clean Ru(0001) surface, reaction AlMe2(OiPr) → AlMe(OiPr)* + Me* (AlMe2(OiPr) = isopropoxodimethylaluminium) at a full inhibitor layer of (dimethylamino)trimethylsilane (bound by SiMe3(NMe2) → SiC5H14N* + ½ H2; 1.9 per nm²), slab cell with a surface area of 1.57 nm² | optB88-vdW//r2SCAN+rVV10 (remark: not checked against measurements; the inhibitors move aside, over an unknown barrier) | reaction energy from the separated reactants to the adsorbed products: -1.28 eV